Simulation summary

With optB88-vdW, we obtain for Rb2SrMgSb2 [P-4m2] a theoretical band gap of 0.94 eV.